First-principles data

Task: estimate the r2SCAN result for a (120) slab of MgZn₂BeO₄ (Pmn2₁).
Answer: surface energy 1.25 J/m2

Task: estimate the r2SCAN result for a (101) slab of Ca₃Zr₂O₇ (I4/mmm) (remark: perhaps lowered by a distortion).
Answer: surface energy 0.66 J/m2

Task: estimate the r2SCAN result for a (011̄5) slab of AgHf₄N₃ (R3̄m).
Answer: surface energy 1.84 J/m2

Q: What does r2SCAN give for a (100) slab of MgZr₃Zn₄ (I4/mmm)?
A: The surface energy is 1.64 J/m2.

Task: estimate the r2SCAN result for a (103) slab of ordered Mg₀.₇₅Zn₀.₂₅Te (I4̄2m).
Answer: surface energy 0.46 J/m2

Q: What does r2SCAN give for a (111) slab of Ti₂ON₂ (P1)?
A: The surface energy is 1.23 J/m2.

Q: What does r2SCAN give for a (310) slab of antiperovskite manganese nickel nitride (Pm3̄m)?
A: The surface energy is 1.61 J/m2.

Task: estimate the r2SCAN result for the (011) surface of Sc7Ge2Te2 (Imm2).
Answer: surface energy 0.88 J/m2